HSE06 predicts that trigonal HgMg3S3Te in P3m1 (remark: doubtful: it includes the strain energy of another functional's geometry) has a ΔEf of -1.04 eV/atom.
GGA-PBEsol predicts that monoclinic MgAgAlSe3 in Cm (Cm-type order, 57% pairs of dissimilar atoms) (remark: doubtful: it relaxed to a cell whose proportions differ from the given one's by over 8%) has a ΔEf of -0.70 eV/atom.
SCAN predicts that rhombohedral Ag2F3 in R-3c (initially R-3) (remark: doubtful: it includes the strain energy of another functional's geometry) has a ΔEf of -1.22 eV/atom.
r²SCAN gives CdPb3S3Se in R3m a ΔEf of -0.66 eV/atom.
LDA gives tetragonal Ca2Ag5Al2 in P4/mmm a ΔEf of -0.25 eV/atom.
HSE06 gives hexagonal ScIrAl in P-62m (remark: doubtful: it includes the strain energy of another functional's geometry) a ΔEf of -1.05 eV/atom.
GGA-PBEsol gives orthorhombic Cu3Bi in Pmmn a ΔEf of 0.14 eV/atom.
MS1 predicts that tetragonal Cs5CoSeO2 in P4/mmm has a ΔEf of -1.12 eV/atom.